Calculated properties

InB5N2Sb4 (P3m1) by MS2 → computed bandgap energy 0.0 eV
BeHgZn6S8 (P3m1) by LDA → reciprocal of the direction-averaged inverse hole effective mass 0.713 m_0
orthorhombic ZnSb (Pbca), +2% uniaxial strain along [100], other dimensions held by r²SCAN → mean distance to the closest neighbouring atom 2.668 Å, minimum first-shell distance around Zn 2.664 Å, d_max from Zn to its first coordination shell 2.908 Å
Li2PdAl (F-43m) by PBEsol (remark: doubtful) → D(E) averaged from about 0.2 eV below to about 0.2 eV above EF 1.232 states/eV per atom, mean Fermi speed 1.754 10⁵ m/s, direction-averaged Drude plasma frequency 3.429 eV, ρ × λ (directional average) 9.334 10⁻¹⁶ Ω m²
AgGa (R-3m), on the lattice of AgAl by PBEsol → out-of-plane (c-axis) ρλ product 10.18 10⁻¹⁶ Ω m²
HgZn3S2Te2 (P3m1), -1.5% biaxial strain in the (0001) plane by PBEsol → unit-cell parameter a 4.032 Å, unit cell dimension c 13.87 Å, mass density 6.088 g/cc, mean distance to the closest neighbouring atom 2.444 Å, minimum first-shell distance around Hg 2.488 Å, d_max from Hg to its first coordination shell 2.747 Å
Na2Mn2Si2O7 (Ama2) by r²SCAN → net spin moment 0.0 Bohr magnetons per atom
B4N3P (P-6m2) by GFN1-xTB (tight binding) (remark: doubtful: it relaxed to a cell whose proportions differ from the given one's by over 8%) → elastic tensor component C44 2.76 GPa
Ca2ScVO6 (I4/m), +1% biaxial strain in the (001) plane by SevenNet-0 (machine-learned potential) → strain-induced change in total energy 1.709 meV atom⁻¹, half-trace of the in-plane stress tensor (compression negative) 2.269 GPa
ordered CoGe0.25Si0.75 (R3) by LDA → atomic volume 11 Å3/atom
TiTa5C6 (P-3m1) by PBE → D(E) averaged from about 0.4 eV below to about 0.4 eV above EF 0.307 states/eV per atom
PbSb2O6-type CaSb2O6 (P-31m) by PBEsol → formation energy from the elements -2.0 eV/atom
YScSb4 (Amm2), -3.6% biaxial strain in the (100) plane by PBE → unit-cell parameter a 4.680 Å, lattice constant b 4.158 Å, unit cell dimension c 15.92 Å, mass density 6.658 g/cc, mean distance to the closest neighbouring atom 3.096 Å, minimum first-shell distance around Sc 3.082 Å
MgNi3Zn3O8 (R-3m) by PBE+U → formation energy from the elements -1.5 eV/atom
thenardite (Na2SO4) (Fddd), +1% uniaxial strain along [100] by PET-MAD-S 1.6 (machine-learned potential) → strain-induced change in total energy 0.278 meV atom⁻¹, tension-positive uniaxial stress 0.713 GPa
B1 MgSe by PBE → G_VRH 41.59 GPa, Young's modulus (Voigt–Reuss–Hill average) 101.6 GPa, elastic tensor component C11 114.7 GPa, elastic tensor component C12 34.02 GPa, elastic tensor component C44 42.45 GPa